{"compound": "HfO₂", "space_group": "Pca2₁, #29", "system": "N–N complex (N_O–N_O), charge +3, spin 1/2, on the O site with 3 Hf at a mean 2.10 Å and the O site with 4 Hf at a mean 2.18 Å, about C1 symmetry, nucleus: O with 3 Hf at 1.96 to 2.12 Å, 3.06 Å from the atom with the most spin", "method": "PBEsol on HSE06 geometries", "remark": "the electron may be partly the host's own", "Fermi contact hyperfine coupling a_iso of ¹⁷O [MHz]": -0.87, "electron–nuclear dipolar coupling constant T for ¹⁷O (A∥ = A_iso + 2T) [MHz]": -4.60, "local spin population from Voronoi analysis [electrons]": 0.031}
{"compound": "beta-Ga2O3", "space_group": "C2/m", "system": "Al on Ga's site next to Ca on Ga's site, charge 0, spin 1/2, on the Ga site with 6 O at a mean 2.00 Å and the Ga site with 6 O at a mean 2.00 Å, about C1 symmetry, nucleus: O with 2 Ga at 1.87 to 1.88 Å and 1 Al at 1.90 Å, 2.6 Å from the atom with the most spin", "method": "DD-PBE0 on HSE06 geometries", "Fermi contact hyperfine coupling a_iso of ¹⁷O [MHz]": -16.0, "electron–nuclear dipolar coupling constant T for ¹⁷O (A∥ = A_iso + 2T) [MHz]": -12.3, "eQV_zz/h at the ¹⁷O nucleus [MHz]": 5.86, "local spin population from Voronoi analysis [electrons]": 0.069}
{"compound": "zincite (ZnO)", "system": "N–S complex (N_O–S_O), charge 0, spin 1/2, about Cs symmetry, nucleus: O with 4 Zn at 1.96 to 1.98 Å, 6.26 Å from the atom with the most spin, mean of 2 alike", "method": "r2SCAN on HSE06 geometries", "remark": "in a test radical the isotropic part was over 25% off the all-electron value", "Fermi contact hyperfine coupling a_iso of ¹⁷O [MHz]": -2.53, "electron–nuclear dipolar coupling constant T for ¹⁷O (A∥ = A_iso + 2T) [MHz]": -1.61}
{"compound": "HfSiO4", "space_group": "I41/amd", "system": "vacancy of Si, charge +2, spin 2, about Cs symmetry, nucleus: O with 1 Si at 1.65 Å and 2 Hf at 2.15 to 2.25 Å, 2.59 Å from the atom with the most spin", "method": "hybrid DFT (HSE06)", "remark": "a lower, rearranged state exists; the state is in doubt", "Fermi contact hyperfine coupling a_iso of ¹⁷O [MHz]": -7.08, "electron–nuclear dipolar coupling constant T for ¹⁷O (A∥ = A_iso + 2T) [MHz]": 4.64, "eQV_zz/h at the ¹⁷O nucleus [MHz]": -2.67, "quadrupolar asymmetry parameter ηQ": 0.83, "local spin population from Voronoi analysis [electrons]": 0.205, "local s-channel spin population (PAW-sphere projection) [electrons]": 0.005}
{"compound": "HfZrO₄", "space_group": "Pc, #7", "system": "Y–vacancy complex (Y_Hf–V_O), polar orthorhombic phase, Hf and Zr in alternate (001) planes, charge 0, spin 1/2, on the O site with 2 Hf and 1 Zr at a mean 2.11 Å, about C1 symmetry, nucleus: O with 1 Hf at 2.00 Å, 1 Zr at 2.12 Å and 1 Y at 2.24 Å, 3.17 Å from the atom with the most spin", "method": "hybrid DFT (HSE06)", "Fermi contact hyperfine coupling a_iso of ¹⁷O [MHz]": -8.13, "electron–nuclear dipolar coupling constant T for ¹⁷O (A∥ = A_iso + 2T) [MHz]": -2.01, "eQV_zz/h at the ¹⁷O nucleus [MHz]": -1.25, "quadrupolar asymmetry parameter ηQ": 0.10, "local spin population from Voronoi analysis [electrons]": 0.031, "local s-channel spin population (PAW-sphere projection) [electrons]": 0.001}
{"compound": "α-Al₂O₃", "system": "Na dopant on an Al site (Na_Al), charge -1, spin 1/2, about C1 symmetry, nucleus: O with 4 Al at 1.87 to 2.04 Å, 2.18 Å from the atom with the most spin", "method": "DD-PBE0 on HSE06 geometries", "Fermi contact hyperfine coupling a_iso of ¹⁷O [MHz]": -57.5, "electron–nuclear dipolar coupling constant T for ¹⁷O (A∥ = A_iso + 2T) [MHz]": -45.0, "eQV_zz/h at the ¹⁷O nucleus [MHz]": -4.71, "local spin population from Voronoi analysis [electrons]": 0.263}
{"compound": "monoclinic ZrO2", "space_group": "P21/c", "system": "Ga on Zr's site next to Ti on Zr's site, charge 0, spin 1/2, about C1 symmetry, nucleus: O with 1 Ti at 2.08 Å and 3 Zr at 2.19 to 2.38 Å, 2.47 Å from the atom with the most spin", "method": "DD-PBE0 on HSE06 geometries", "remark": "a lower, rearranged state exists", "Fermi contact hyperfine coupling a_iso of ¹⁷O [MHz]": -21.1, "electron–nuclear dipolar coupling constant T for ¹⁷O (A∥ = A_iso + 2T) [MHz]": -13.0, "local spin population from Voronoi analysis [electrons]": 0.075}
{"compound": "A-type La₂O₃", "system": "Ge dopant on a La site (Ge_La), charge 0, spin 1/2, about C3v symmetry, nucleus: O with 5 La at 2.39 to 2.84 Å, 3.39 Å from the atom with the most spin, mean of 3 alike", "method": "hybrid DFT (HSE06)", "remark": "this charge is never the stable one", "Fermi contact hyperfine coupling a_iso of ¹⁷O [MHz]": -4.88, "electron–nuclear dipolar coupling constant T for ¹⁷O (A∥ = A_iso + 2T) [MHz]": -1.13, "eQV_zz/h at the ¹⁷O nucleus [MHz]": 1.51, "quadrupolar asymmetry parameter ηQ": 0.07, "local spin population from Voronoi analysis [electrons]": 0.015, "local s-channel spin population (PAW-sphere projection) [electrons]": 0.001}
{"compound": "rutile TiO₂", "space_group": "P4₂/mnm, #136", "system": "Al–H complex (Al_Ti–Hᵢ), charge -1, spin 1/2, about C1 symmetry, nucleus: O with 3 Ti at 1.88 to 2.04 Å, 2.04 Å from the atom with the most spin", "method": "PBEsol on HSE06 geometries", "Fermi contact hyperfine coupling a_iso of ¹⁷O [MHz]": 3.60, "electron–nuclear dipolar coupling constant T for ¹⁷O (A∥ = A_iso + 2T) [MHz]": -1.70, "eQV_zz/h at the ¹⁷O nucleus [MHz]": 1.02, "local spin population from Voronoi analysis [electrons]": 0.011}
{"compound": "MgO", "space_group": "Fm3̄m, #225", "system": "B–vacancy complex (B_Mg–V_Mg), charge 0, spin 1/2, about Cs symmetry, nucleus: O with 6 Mg at 2.08 to 2.14 Å, 2.95 Å from the atom with the most spin, mean of 2 alike", "method": "DD-PBE0 on HSE06 geometries", "remark": "HSE06, which gave the structure, may spread the hole too far", "Fermi contact hyperfine coupling a_iso of ¹⁷O [MHz]": -2.76, "electron–nuclear dipolar coupling constant T for ¹⁷O (A∥ = A_iso + 2T) [MHz]": -4.51, "eQV_zz/h at the ¹⁷O nucleus [MHz]": -0.75, "local spin population from Voronoi analysis [electrons]": 0.024}